DFT results

## adsorbed Ni5 cluster on an α-cristobalite SiO<sub>2</sub>(101) slab with areal densities of 2.4 nm⁻² for OSi(CH3)3 and 2.4 nm⁻² for OH, lowest flat-lying form
r2SCAN+rVV10 results
remark: may include a change of the surface itself; an atom lies within the surface; the flat form isn't level
minimum Ni-Ni interatomic distance in the cluster: 2.22 angstrom
d<sub>min</sub> to surface H: 1.56 angstrom
Q<sub>Bader</sub> of the cluster: 0.42 e
cluster net spin magnetic moment from Hirshfeld analysis: 2.1 Bohr magnetons
cluster adhesion energy referenced to the unrelaxed gas-phase cluster in its supported shape (positive means bound): 2.23 eV